Computed values

With hybrid DFT (HSE06), we obtain for aluminum oxyhydroxide in R3m, #160 a computed energy band gap of 7.88 eV.
Calculations on In2(NO2)Cl5 in Amm2 with hybrid DFT (HSE06) yield a computed energy band gap of 3.93 eV.